HSE run on KLiS2Sn (C2/m) finished: formation energy = -1.0 eV/atom